First-principles data

formula	theory	energy relative to the initial configuration [eV]
Si: the Si(001) surface with 1 C and 2 H added, and 2 Si removed, structure 39d29a	PBEsol	0.99